Task: estimate the DFT-PBEsol result for CuRh₂Hf (space group Fm3̄m).
Answer: density of states within about 0.2 eV of the Fermi level 0.907 states/eV per atom, mean Fermi velocity 2.641 10⁵ m/s, shear modulus (Hill average) 52.38 GPa, Young's modulus (Hill average) 144.9 GPa, elastic constant C11 232.7 GPa and elastic constant C12 193.1 GPa